Calculated properties

Task: estimate the DFT-r2SCAN result for Cl diffusion along the coincidence interface of Cu(001) with TiN(001) (matched at 13:9 surface cells, rotated by 33.7°, TiN strained by 1.5% and 1.5%) (remark: this method missed its lab check; an idealized interface; may depend on the cell's width).
Answer: Em^[110] (Cl interstitial/interstitialcy) 1.23 eV and Em^[-110] (Cl interstitial/interstitialcy) 1.23 eV

Q: What does RPBE give for Cl diffusion along the Σ5 (310)[001] symmetric tilt grain boundary in bcc W (remark: the same calculation in r2SCAN missed its lab check)?
A: The Em^[001] (Cl interstitial/interstitialcy) is 0.92 eV and the Em^[1-30] (Cl interstitial/interstitialcy) is 0.92 eV.